{"compound": "SiClF(ads) → SiCl(ads) + F(ads) on Si-terminated CoSi2(111)", "method": "optB88-vdW//rev-vdW-DF2", "remark": "the same calculation in rev-vdW-DF2 missed its lab check", "activation barrier from the adsorbed reactant [eV]": 0.94}
{"compound": "low-density amorphous InGaZnO4 (4.75 g/cm³)", "system": "O atom (neighbours Zn at 1.96 Å (which has 4 O), In at 2.28 Å (5 O), In at 2.30 Å (6 O), In at 2.31 Å (3 O); 3.04 Å from the defect) at an O vacancy holding one H (charge -1; as H on metal; the missing O was bonded to 2 In and 1 Zn; nearest metals In at 1.4 Å, In at 2.4 Å, Zn at 2.6 Å, Ga at 3.1 Å and In at 3.7 Å)", "method": "LAK ΔSCF on r2SCAN geometries", "remark": "not checked against measurements; a learned potential made the glass; metals trap two of the electrons, and in HSE06 such forms are almost never as stable as charge +1; without the cell's charged background, about 0.2 eV higher per unit of positive charge", "core-level O 1s binding-energy shift (relative to its element's mean in the defect-free film) [eV]": -0.86}
{"compound": "gas-phase dissociative ionization e⁻ + NsBu2 → CH3CHNCH(CH3)CH2CH3⁺ + C2H5 + 2 e⁻", "system": "parent molecule: di-sec-butylaminyl radical", "method": "CCSD(T)//ωB97X-D3(BJ)", "remark": "not checked against measurements", "thermochemical threshold energy at 0 K [eV]": 9.27}
{"compound": "Al2O3 on InGa3Zn2O8 (both amorphous)", "system": "Ga atom (bonded to 4 O at 1.79 to 2.09 Å and 1 Cl at 2.52 Å; bonded to the added Cl; 0.5 Å into the amorphous InGa3Zn2O8 from the interface) at an O vacancy with added Cl (charge +1; 0.8 Å into the amorphous InGa3Zn2O8 from the interface) in a stack", "method": "PBEsol ΔSCF on HSE06 geometries", "remark": "atoms' shifts narrowly missed their lab check; one small model of the interface", "core-level Ga 2p binding-energy shift (relative to the mean line inside the amorphous InGa3Zn2O8 without the defect) [eV]": 0.86, "initial-state part of the Ga 2p shift (relative to the mean line inside the amorphous InGa3Zn2O8 without the defect) [eV]": 0.88, "final-state (screening) part of the Ga 2p shift (relative to the mean line inside the amorphous InGa3Zn2O8 without the defect) [eV]": -0.02}
{"compound": "a-HfO2 with a surface OH coverage of 6.7 per nm²", "system": "reaction O-H* + Hf(OtBu)4 → O-Hf(OtBu)3* + tBuOH (Hf(OtBu)4 = tetrakis(tert-butoxo)hafnium) at a full inhibitor layer of butanethiol (bound by BuSH + OH* → C4H9S* + H2O; 3.3 per nm²), 1.19 nm² cell, gas at 10 Pa", "method": "transition-state theory on r2SCAN+rVV10", "remark": "not checked against measurements; a surface atom is drawn up, over an unknown barrier; an unconfirmed saddle; crowded by its periodic images; one patch of a glass that a learned potential made; with estimated vibrations", "log10 of the net rate per site in s⁻¹, ignoring competing reactions (150 °C)": -13.2, "log10 of the net rate per site in s⁻¹, ignoring competing reactions (250 °C)": -12.1, "log10 of the net rate per site in s⁻¹, ignoring competing reactions (350 °C)": -11.3}
{"compound": "product complex of the gas-phase silylation Ru(EtCp)(dmpd) + SiH4 → Ru(EtCp)(SiH3) + Hdmpd", "system": "singlet; Hdmpd: 2,4-dimethyl-1,3-pentadiene, dmpd: 2,4-dimethylpentadienyl", "method": "ωB97X-D3(BJ)", "Ru-C distance (bond that the reaction breaks) [Å]": 2.11, "Ru-C Mayer bond order (bond that the reaction breaks)": 2.37, "H-Si distance (bond that the reaction breaks) [Å]": 2.81, "H-Si Mayer bond order (bond that the reaction breaks)": 0.00, "Ru-Si distance (bond that the reaction forms) [Å]": 2.35, "Ru-Si Mayer bond order (bond that the reaction forms)": 0.82}
{"compound": "the gas-phase dissociation FeF2 → FeF + F", "method": "CCSD(T)//ωB97X-D3(BJ)", "remark": "not checked against measurements; a ground state's spin is unsure", "bond dissociation energy at 0 K [eV]": 5.79}
{"compound": "the reaction CHCO* → CHC* + O* on Rh(211)", "method": "harmonic transition-state theory on RPBE//rev-vdW-DF2", "log10 of the forward rate constant in s⁻¹ (200 °C)": -2.9, "log10 of the forward rate constant in s⁻¹ (300 °C)": -0.1, "log10 of the forward rate constant in s⁻¹ (400 °C)": 1.8, "log10 of the backward rate constant in s⁻¹ (300 °C, per site at unit coverages)": -3.9}
{"compound": "the aqueous half-reaction [Fe(CN)5(H2O)]²⁻ + e⁻ ⇌ [Fe(CN)5(H2O)]³⁻", "system": "ligand, in any protonation state: cyanide", "method": "r2SCAN-D4/SMD//B3LYP-D4 with no outer waters and a literature proton hydration energy", "remark": "the same calculation in ωB97M-V/SMD missed its lab check; the method's mean absolute error on like measurements is 0.26 V; a species may have a lower form", "standard reduction potential vs SHE [V]": 0.05}
{"compound": "Ga2O3 with an amorphous structure", "system": "O atom (bonded to 3 Ga at 1.83 to 2.02 Å), defect-free, quenched sample 1", "method": "r2SCAN meta-GGA", "remark": "such values missed their lab check; a learned potential made the glass", "quadrupole coupling C_Q of ¹⁷O [MHz]": 4.95, "field-gradient asymmetry η": 0.62}
{"compound": "hydrogenated amorphous silicon nitride (SiN:H) with 20% H (modelled as Si44N62H26)", "system": "reaction Si-H + HBr → Si-Br + H2 of one molecule with one Si-H bond, at one 1.48 Å bond picked for a low transition state, with the attacked Si bonded to H at 1.48, N at 1.74, N at 1.75 and N at 1.78 Å, and the leaving H to 1 Si", "method": "PBE0-D3(BJ) on r2SCAN+rVV10 geometries", "remark": "the same calculation in r2SCAN+rVV10 missed its lab check on reaction energies; the glass is a bond-switching model", "reaction energy (from the free gas and the empty glass, with the by-product removed to the gas, negative if favourable) [eV]": -0.92}
{"compound": "the reaction MoOCl3* + Al* → MoOCl2* + AlCl* on Mo(110)", "method": "optB88-vdW//rev-vdW-DF2", "remark": "the same calculation in rev-vdW-DF2 missed its lab check; the saddle is mainly another motion than the bond's breaking; further bonds break past the saddle", "activation barrier from the separately adsorbed reactants [eV]": 0.47}
{"compound": "gas-phase reaction Zn(C2H5)(acac) → Zn(C2H5) + acac", "system": "acac: acetylacetonate", "method": "RPBE//PBE0-D3(BJ)", "remark": "not checked against measurements", "reaction enthalpy at 298 K [kJ/mol]": 331.6}
{"compound": "bare Cu(111)", "system": "reaction SiMe3(NHSiMe3) → hmds* + H* (by N-H scission; SiMe3(NHSiMe3) = hexamethyldisilazane), 0.88 nm² cell", "method": "RPBE//r2SCAN+rVV10", "remark": "not checked against measurements", "reaction energy (from the separated reactants to the adsorbed products, with the surface annealed) [eV]": 2.66}
{"compound": "gaseous Co(PF3)3", "system": "name: tris(trifluorophosphine)cobalt", "method": "B2GP-PLYP-D3(BJ)//ωB97X-D3(BJ)", "remark": "not checked against measurements; spin-contaminated", "vertical ionization energy [eV]": 8.82, "adiabatic ionization energy [eV]": 7.77}
{"compound": "electron-impact dissociative attachment of CF3CH2I gas forming CH2ICF2 and F⁻", "system": "parent molecule: 1,1,1-trifluoro-2-iodoethane", "method": "B2GP-PLYP-D3(BJ)//ωB97X-D3(BJ)", "remark": "not checked against measurements", "thermochemical threshold energy at 0 K [eV]": 1.73}